DFT results

crystal, symmetry, case, functional, remark, result
LaPd4Al3, C2/m, -, HSE06, -, computed energy gap 0.00 eV
tetragonal Au6MnTi, P4/mmm, -, WC, -, net spin moment 0.73 μB per atom
tetragonal VNa2KSe4, I-42m, -, rSCAN, -, direction-averaged hole mass mh (harmonic mean) 1.099 mₑ
tetragonal Sc4AsTe4, I4/m, -, revTPSS, -, N(E) within ~0.2 eV of EF 0.385 states/eV per atom
rhombohedral PtCoW2Nb4, R-3m, -, r²SCAN+rVV10, -, N(E) within ~0.2 eV of EF 0.822 states/eV per atom; spin polarization near the Fermi level -6.38 %; maximum local spin moment 1.724 μ_B
orthorhombic TaLiS3, Pnma, +1% biaxial strain in the (010) plane, PBEsol, -, atomic volume 18.3 Å3/atom
tetragonal TaHfGe, P4/nmm, at 2.5 GPa, r2SCAN, -, unit-cell edge length a 3.810 angstrom; c 7.412 angstrom; theoretical density 13.34 g cm⁻³; average nearest-neighbour interatomic distance 2.729 angstrom; min. Ge–1NN distance 2.742 angstrom; maximum first-shell bond length around germanium 2.788 angstrom
monoclinic ordered In0.75Al0.25As, Cm, -, HSE06@PBE, -, computed energy gap 0.76 eV
rhombohedral Ti4Cu2Co, R-3m, on the lattice of CoCu2Al4, HISS, -, N(E) within ~0.2 eV of EF 0.513 states/eV per atom
monoclinic ordered Sc2Si0.5Ge0.5Te, P2/m, -, MACE-MPA-0 (machine-learned potential), -, atomic volume 23.3 Å3/atom
Sc3Mn2IrSnGe2, Amm2, "+4.5% uniaxial strain along [010], other dimensions held", MACE-MPA-0 (machine-learned potential), -, total energy per atom referenced to zero strain 10.89 meV per atom; tension-positive uniaxial stress 4.321 GPa
trigonal ZrSe2O6, P-3m1, "+3% biaxial strain in the (0001) plane, other dimensions held", HSE06+D3, doubtful: it relaxed to a cell whose proportions differ from the given one's by over 8%, computed smallest direct gap 5.384 eV; direction-averaged hole mass mh (harmonic mean) 1.898 mₑ; total energy per atom referenced to zero strain 16.38 meV per atom; mean biaxial stress (tension positive) 5.272 GPa
orthorhombic cadmium ferrite, Imma, -, SevenNet-l3i5 (machine-learned potential), -, compression modulus 160 GPa
Pb2SeTe, R-3m, -, HSE06, -, configurational energy (P4/mmm ordering taken as zero) -27.15 meV per atom
rhombohedral HgCoF2, R-3m, spins up-up-down-down, PBEsol, doubtful, total energy relative to the calculation initialised with parallel magnetic moments 115.0 meV per Co atom
tetragonal AlGaCo, P4_2/mmc, -, PBEsol, -, elastic modulus C33 335.7 GPa; elastic modulus C44 65.57 GPa; Poisson's ratio νH in the Hill approximation 0.262; longitudinal sound velocity vl (polycrystalline) 6.378 km/s; shear sound speed (polycrystalline) 3.623 km/s; Debye temperature from elastic constants 490.1 K
monoclinic ordered Ba1.5Sr0.5PdO3, C2, -, mBEEF, doubtful: it includes the strain energy of another functional's geometry, enthalpy of formation -2.27 eV/atom
tetragonal AlPd7Ge2, I4/mmm, -, PET-OMat-S (machine-learned potential), -, elastic modulus C44 58.95 GPa; Poisson's ratio νH in the Hill approximation 0.345; longitudinal sound velocity vl (polycrystalline) 4.770 km/s; shear sound speed (polycrystalline) 2.322 km/s; Debye temperature from elastic constants 308.0 K
C4H6N2S4, P-1, at 1 GPa, HSE06+D3, -, unit-cell edge length a 5.950 angstrom; unit-cell parameter b 8.143 angstrom; c 9.190 angstrom; theoretical density 1.758 g cm⁻³; average nearest-neighbour interatomic distance 1.267 angstrom; average first-shell bond length around the S site 1.681 angstrom
Na4IrS4, C2/m, -, r2SCAN, not the ground state; without LO-TO splitting, ω_max(Γ) 391 cm^-1
orthorhombic Zn3BeTeS3, Imm2, Cm order with 42% unlike pairs, LDA, -, computed energy gap 1.07 eV
GaAlO3, P2/m, -, GAM, doubtful, direction-averaged hole mass mh (harmonic mean) 2.539 mₑ
B2SbAs, Cm, +2% uniaxial strain along [100], HSE06, -, maximum first-shell bond length around arsenic 2.192 angstrom; avg. transverse strain εT -0.292 %
orthorhombic SnFeAg2S4, Fmm2, "+2% biaxial strain in the (001) plane, other dimensions held", PBEsol, -, average nearest-neighbour interatomic distance 2.367 angstrom; min. Fe–1NN distance 2.278 angstrom; maximum first-shell bond length around iron 2.280 angstrom